Calculated properties

We ran HSE on the V(N)–O(N) center in beta-trisilicon tetranitride (charge +1, spin 1/2, on the N site with 3 Si at a mean 1.73 Å and the N site with 3 Si at a mean 1.74 Å, about Cs symmetry, nucleus: N with 3 Si at 1.71 to 1.75 Å, 3.6 Å from the atom with the most spin, mean of 2 alike) (remark: this charge is never the stable one) and found that its principal ¹⁴N hyperfine value (smallest in size) is 6.41 MHz, its principal ¹⁴N hyperfine value (middle in size) is 6.52 MHz, its principal ¹⁴N hyperfine value (largest in size) is 10.1 MHz and its core-polarization part of the isotropic ¹⁴N hyperfine coupling is -0.94 MHz.